First-principles data

compound & space group & method & lowest plasma energy E_p over electric-field directions [eV] & principal plasma energy ratio ħω_p,mid/ħω_p,max & solar absorptance α_s (flat surface) [%] & daylight transmittance at a film thickness of 200 nm [%] & localised surface plasmon Q factor (−ε_1/ε_2) for 555 nm light & R(555 nm) [%] \\
\hline
magnesium hafnium nitride (MgHf2N3) & C2/m & r2SCAN & 5.03 & 0.95 & 46 & 7 & 0.00 & 9 \\